Calculated properties

Task: estimate the transition-state theory on rev-vdW-DF2//r2SCAN+rVV10 result for (dimethylamino)trimethylsilane adsorbed on SiO2 (amorphous, Si-CH3 surface density 4.1/nm²) (1.45 nm² surface unit cell, gas-phase pressure of 10 Pa) (remark: not checked against measurements; one patch of a glass that a learned potential made; the slab may have a lower form).
Answer: log10 θ_mol,eq (fractional, non-reactive) at 250 °C -8.3